Computed values

According to DFT (LDA), Ni4Yb2AsP3 (Amm2) (remark: doubtful: it includes the strain energy of another functional's geometry) has an E_mix (ref. YbNi2P2 and YbNi2As2, both I4/mmm) of 3.958 meV per atom.